First-principles data

We ran HSE on a-InGaZnO₄ (cooled at 270 K/ps) with interstitial H (mean over 6 sites with 1 In + 1 Ga + 1 Zn around the hydroxyl's O) (remark: a learned potential made the glass; not checked against measurements) and found that its lowest single-hop barrier for proton transfer to another O, charge +1 is 0.51 eV.

We ran DD-PBE0 on two H sitting in one O vacancy of amorphous In-Ga-Zn oxide having In:Ga:Zn = 10:1:1 (mean over sites) (remark: a learned potential made the glass; not checked against measurements; a larger cell would probably lower r2SCAN's barrier at most sites) and found that its lowest one-step barrier height ΔE‡ for converting a pair of M–H species to H₂ (q = 0) is 1.36 eV.